DFT results

LiSbTe2(100) surface (P-421m, #113), 11.0 Å thick layer; DFT (r2SCAN); ionisation energy: 4.97 eV
MnBi2Se2Te2 (R-3m, #166), freestanding sheet, layer count 2; PBE+D3(BJ); ionisation energy: 4.59 eV
MgGeN2(11-20) surface (R3m, #160), 4.8 Å thick layer; DFT (PBEsol); ionisation energy: 5.16 eV
β-Ga2O3(100) surface, 17.9 Å thick layer; revPBE; ionisation energy: 6.88 eV
GaSb-I(110) surface, 6.6 Å thick layer; DFT (PBE); ionisation energy: 4.61 eV [lab value: ionisation energy 4.79 eV (single crystal, (110) face, 1x1 surface)]
ordered GaAs0.6Sb0.4(010) surface (Cm, #8), 6.3 Å thick layer; DFT (PBE); ionisation energy: 4.85 eV
β-Si3N4(0001) surface (P63/m, #176), 5.9 Å thick layer; PBE+D3(BJ); ionisation energy: 6.02 eV
SnSSe (P3m1, #156), freestanding sheet, 1L nanosheet; PBE+D3(BJ) (remark: doubtful); ionisation energy: 6.30 eV
SnGeSiN4(100) surface (P21/m, #11), 14.2 Å thick layer; PBE+D3(BJ); ionisation energy: 4.78 eV
3R-AgRhO2(11-20) surface, 9.3 Å thick layer; DFT (PBE); ionisation energy: 4.48 eV
zinc-blende InSb(110) surface (F-43m, #216), 13.9 Å thick layer; DFT (PBE); ionisation energy: 4.40 eV [lab value: ionisation energy 4.77 eV (single crystal, (110) face, 300 K, p-type, 5e14 cm-3, photoelectric emission)]
titanium gallium chloride (TiGaCl6), neutral Ti-site vacancy (VTi) in a sheet, simulation box of 32 atoms; DFT (PBEsol); ionisation energy: 7.68 eV